[SevenNet-0 (machine-learned potential)] BaSWO6 in P3 (remark: doubtful: it relaxed to a cell whose proportions differ from the given one's by over 8%): volume per atom = 16 Å³/atom
[DD-r²SCANH] BaSrAuAs in F-43m, on the lattice of BaSrAuSb: theoretical direct band gap = 1.366 eV
[LDA] cobalt in R-3m: mean density of states in a window of roughly ±0.2 eV centred on E_F = 1.068 states/eV per atom, Fermi-surface average of v_F = 2.949 10⁵ m/s, electron spin polarization in an energy window around E_F = -39.61 %, largest atomic spin magnetic moment = 1.513 μ_B [experiment: Co (phase not stated): ordered moment 1.71 μB (for Co, net of 3d and 4s parts, neutron diffraction)]
[DSH] 3R-tungsten disulfide in R3m, under uniaxial strain of +1.2% in the [11-20] direction: theoretical direct band gap = 2.326 eV [experiment: unstrained WS2 (3R, R3m): smallest direct gap 2.06 eV (77 K, A exciton transition energy, exciton binding not added)]
[PBEsol] RhPt in P4/nmm (remark: without LO-TO splitting): ω_max(Γ) = 240 cm-1
[PET-MAD-S 1.6 (machine-learned potential)] ordered Ta1.5Nb2.5Au in Amm2, pressure: 2 GPa: volume per atom = 18 Å³/atom
[HSE06] La3AuS6 in P-1, ε_biax = -3.6% in the (001) plane: distance from S to its farthest first-shell neighbor = 2.921 Å, ε_⊥ (normal to the (001) plane) = 4.648 %
[MN12-SX] SrBe2N2 in I4/mcm: theoretical bandgap energy = 3.1 eV